Formula; Symmetry; Functional; Electron effective mass m* [m_0]
C13H11ClN2O7; P-1, #2; r²SCAN+rVV10; 11.00
TlAuUS3; Cmcm, #63; r²SCAN+rVV10; 3.60
NaIn2UI6; R3; r²SCAN+U; 2.40
Sn2OF2; C2/m, #12; r²SCAN+rVV10; 0.73
RbAgLa2Br8; P2/m; r²SCAN+rVV10; 26.00
Cu3(PO4)2·H2O; C2/c; r²SCAN; 21.00
C16H16Cl2GaNO3; P-1, #2; r²SCAN+rVV10; 11.00
C10H20N2O8; Pc, #7; r²SCAN+rVV10; 8.80
Cs3Pd2Br7; I4/mmm; r²SCAN+rVV10; 1.30
Cs2CdZrS4; Fddd, #70; r²SCAN+rVV10; 0.47
C7H11N3O5; P21, #4; r²SCAN+rVV10; 20.00
La5As4N; I4; r²SCAN+rVV10; 0.21